Simulation summary

Formula, Method, Remark, "d_min(Ta–N), adsorbate Ta to surface N [Å]", Shortest bond between an Ta atom of the adsorbate and an Ta atom of the surface [Å], "d_min(N–Ta), adsorbate N to surface Ta [Å]", "d_min(H–Ta), adsorbate H to surface Ta [Å]", d_max(Ta-N) within the adsorbate [Å], d_max(C-N) within the adsorbate [Å]
Ta(N(CH3)2)5(NH2) adsorbed on N-terminated ε-TaN(10-11), rev-vdW-DF2, "some starts fell apart, so it may be short-lived", 2.48, 3.26, 2.24, 2.24, 2.50, 1.48